First-principles data

| Crystal | Space group | System | Functional | N(E) within ~0.4 eV of E_F [states/eV per atom] |
|---|---|---|---|---|
| Ge7 Si2 Sn5 | R3m | neutral interstitial H (H_i), 42-atom cell | HISS | 0.088 |
| YGa6 | P4/nbm | neutral Y-on-Ga antisite (5-fold site), 28-atom cell | r2SCAN+rVV10+SOC | 0.300 |
| Ta2AuAl | P4/mmm | Ge substituting for Al, 1 in 8 | r2SCAN | 0.491 |
| Au5 Ga2 La1 Sn1 | P4/mmm | Zn-for-Ga substitution (Zn_Ga), 1 in 8 | PBEsol | 0.404 |